Computed values

At the HSE06 + spin-orbit coupling level, free holes in aragonite-type barium carbonate shows a thermoelectric power (TEP) at 600 K with doping of 1e+18 per cubic centimetre of 779 μV K⁻¹, a thermoelectric power (TEP) at 600 K with doping of 1e+19 per cubic centimetre of 580 μV K⁻¹, a thermoelectric power (TEP) at 600 K with doping of 1e+20 per cubic centimetre of 382 μV K⁻¹ and a thermoelectric power (TEP) at 600 K with doping of 1e+21 per cubic centimetre of 185 μV K⁻¹.

At the r²SCAN + spin-orbit coupling level, electrons in CaNb2O6 in C2/m shows a thermoelectric power (TEP) at 600 K with doping of 1e+18 per cubic centimetre of -677 μV K⁻¹, a thermoelectric power (TEP) at 600 K with doping of 1e+19 per cubic centimetre of -479 μV K⁻¹, a thermoelectric power (TEP) at 600 K with doping of 1e+20 per cubic centimetre of -286 μV K⁻¹ and a thermoelectric power (TEP) at 600 K with doping of 1e+21 per cubic centimetre of -132 μV K⁻¹.

According to r²SCAN + spin-orbit coupling, mobile electrons in copper indium aluminum sulfide (Cu₂InAlS₄) in I-4, tetragonal has a thermoelectric power (TEP) at 600 K with doping of 1e+18 per cubic centimetre of -383 μV K⁻¹, a thermoelectric power (TEP) at 600 K with doping of 1e+19 per cubic centimetre of -197 μV K⁻¹ and a thermoelectric power (TEP) at 600 K with doping of 1e+20 per cubic centimetre of -67 μV K⁻¹.

At the r²SCAN + spin-orbit coupling level, mobile electrons in BiO(NO₃) (bismuthyl nitrate) in Aem2, orthorhombic shows a thermoelectric power (TEP) at 600 K with doping of 1e+18 per cubic centimetre of -692 μV K⁻¹, a thermoelectric power (TEP) at 600 K with doping of 1e+19 per cubic centimetre of -494 μV K⁻¹, a thermoelectric power (TEP) at 600 K with doping of 1e+20 per cubic centimetre of -296 μV K⁻¹ and a thermoelectric power (TEP) at 600 K with doping of 1e+21 per cubic centimetre of -105 μV K⁻¹.

At the r²SCAN + spin-orbit coupling level, electrons in CaMgGeO4 in Pnma shows a thermoelectric power (TEP) at 600 K with doping of 1e+18 per cubic centimetre of -477 μV K⁻¹, a thermoelectric power (TEP) at 600 K with doping of 1e+19 per cubic centimetre of -282 μV K⁻¹ and a thermoelectric power (TEP) at 600 K with doping of 1e+20 per cubic centimetre of -114 μV K⁻¹.

According to r²SCAN + spin-orbit coupling, free holes in SrMg(SO₄)₂ in R-3, rhombohedral (remark: The holes are so heavy that they may hop rather than move in bands, which the calculation assumes) has a thermoelectric power (TEP) at 600 K with doping of 1e+18 per cubic centimetre of 889 μV K⁻¹, a thermoelectric power (TEP) at 600 K with doping of 1e+19 per cubic centimetre of 691 μV K⁻¹, a thermoelectric power (TEP) at 600 K with doping of 1e+20 per cubic centimetre of 493 μV K⁻¹ and a thermoelectric power (TEP) at 600 K with doping of 1e+21 per cubic centimetre of 296 μV K⁻¹.

According to HSE06 + spin-orbit coupling, free holes in Cu₃NbSeS₃ in R3m, rhombohedral has a thermoelectric power (TEP) at 600 K with doping of 1e+18 per cubic centimetre of 653 μV K⁻¹, a thermoelectric power (TEP) at 600 K with doping of 1e+19 per cubic centimetre of 456 μV K⁻¹, a thermoelectric power (TEP) at 600 K with doping of 1e+20 per cubic centimetre of 269 μV K⁻¹ and a thermoelectric power (TEP) at 600 K with doping of 1e+21 per cubic centimetre of 118 μV K⁻¹.

According to HSE06 + spin-orbit coupling, holes in LiBa2GaS4 in P21/m has a thermoelectric power (TEP) at 600 K with doping of 1e+18 per cubic centimetre of 625 μV K⁻¹, a thermoelectric power (TEP) at 600 K with doping of 1e+19 per cubic centimetre of 427 μV K⁻¹, a thermoelectric power (TEP) at 600 K with doping of 1e+20 per cubic centimetre of 234 μV K⁻¹ and a thermoelectric power (TEP) at 600 K with doping of 1e+21 per cubic centimetre of 73 μV K⁻¹.